DFT results

With DFT-LDA, we obtain for platinum incorporated on the germanium sublattice (PtGe) in chalcopyrite ZnGeAs2 (substitution level 1/8) (remark: doubtful: it includes the strain energy of another functional's geometry) a substitution energy E_sub of 1.22 eV.
With PET-OMAD-S (machine-learned potential), we obtain for sulfur incorporated on the arsenic sublattice (SAs) in rock-salt InAs (Fm-3m) (substitution level 1/16) a substitution energy E_sub of -1.09 eV.
With GGA-PBEsol, we obtain for Al substituting for Co in Co2ZrSi2 (I4/mmm) (1 in 10) a substitution energy E_sub of 1.23 eV.
Calculations on germanium incorporated on the silicon sublattice (GeSi) in Al6CoSi2 (P31m) (substitution level 1/12) with HSE yield a substitution energy E_sub of -0.03 eV.
With r2SCAN+D3(BJ), we obtain for Ge substituting for Ag in alpha′-Ag3In (Pm-3m) (1 in 24) (remark: doubtful) a substitution energy E_sub of 0.70 eV.
With HSE, we obtain for lanthanum incorporated on the strontium sublattice (LaSr) in In4PdSr (P21/m) (substitution level 1/4) a substitution energy E_sub of -0.78 eV.
With PET-OMAD-S (machine-learned potential), we obtain for molybdenum incorporated on the zirconium sublattice (MoZr) (site 1 of 3) in NbZr5C5 (C2/m) (substitution level 1/15) a substitution energy E_sub of 1.08 eV.
With HSE, we obtain for calcium incorporated on the magnesium sublattice (CaMg) in MgCN2 (R-3m) (substitution level 1/16) (remark: doubtful: it includes the strain energy of another functional's geometry) a substitution energy E_sub of -0.68 eV.
With HSE, we obtain for arsenic incorporated on the tellurium sublattice (AsTe) in Ga2S2Te (I41md) (substitution level 1/6) (remark: doubtful: it includes the strain energy of another functional's geometry) a substitution energy E_sub of 1.32 eV.
Calculations on bromine incorporated on the iodine sublattice (BrI) (site 2 of 2) in BiInRb2I6 (R3) (substitution level 1/24) with r²SCAN yield a substitution energy E_sub of -0.41 eV.
With PET-OMat-S (machine-learned potential), we obtain for bismuth incorporated on the sulfur sublattice (BiS) (next to 1 Co and 3 Ni) in Ni4CoFeS8 (I-4m2) (substitution level 1/16) a substitution energy E_sub of 1.16 eV.
With GGA-PBEsol, we obtain for tantalum incorporated on the hafnium sublattice (TaHf) (13-fold site) in Pd4Hf3Ge2Si2 (C2/m) (substitution level 1/9) a substitution energy E_sub of 1.60 eV.
Calculations on titanium incorporated on the molybdenum sublattice (TiMo) in Chevrel-phase Mo3Se4 (substitution level 1/12) with r²SCAN yield a substitution energy E_sub of -1.55 eV.
With PET-OMat-S (machine-learned potential), we obtain for copper incorporated on the manganese sublattice (CuMn) in Fe4Mn (R-3m) (substitution level 1/7) a substitution energy E_sub of 0.42 eV.
Calculations on ruthenium incorporated on the iron sublattice (RuFe) (site 3 of 3) in Al2Fe3W2 (R3m) (substitution level 1/12) with GGA-PBEsol yield a substitution energy E_sub of 0.11 eV.
Calculations on tantalum incorporated on the zirconium sublattice (TaZr) in GaPd9Zr2 (P4/mmm) (substitution level 1/4) with HSE yield a substitution energy E_sub of 1.45 eV.